Calculated properties

Q: What does r²SCAN give for LiLaAu2O5 (space group P1, triclinic)?
A: The magnetic moment per atom is 0.0 μ_B/atom.

Task: estimate the r²SCAN result for NiCo3S4 (space group C2).
Answer: magnetic moment per atom 0.1 μ_B/atom

Task: estimate the r²SCAN result for mäkinenite (NiSe).
Answer: magnetic moment per atom 0.0 μ_B/atom

Q: What does r2SCAN+rVV10 give for Cs2SnO3 (space group Cmcm, orthorhombic)?
A: The magnetic moment per atom is 0.0 μ_B/atom.